First-principles data

- GaN, pair made of Ga-site Sc and a vacancy on the Ga sublattice, charge -2, spin 1/2, about C1 symmetry, nucleus: Ga with 4 N at 1.92 to 1.96 Å, 1.92 Å from the atom with the most spin, the lower in isotropic coupling's size of 2 such: PBEsol on HSE06 geometries (remark: the isotropic part lacks core polarization) A_iso(⁶⁹Ga) -78.3 MHz, dipolar hyperfine coupling T(⁶⁹Ga) (A∥ = A_iso + 2T) 1.20 MHz